Simulation summary

Sn2ZrHfS8 in C2/m by HSE06+D3(BJ) => energy relative to the composition-weighted average of ZrSnS4 and HfSnS4 in their P2/m forms 0.189 meV/atom